HSE06 predicts that a (110)-oriented surface of MgFe4Rh5 in P4/mmm (film thickness 8.4 Å) (remark: doubtful: it includes the strain energy of another functional's geometry) has a surface energy of 2.08 J m⁻².